r2SCAN0 gives monoclinic ordered Ba₀.₅Sr₁.₅CuSi₂O₇ (Cm) a calculated band gap of 5.32 eV.

r2SCAN+D3(BJ) gives Hf3TaS2Se6 (P2/m) a calculated band gap of 0.00 eV.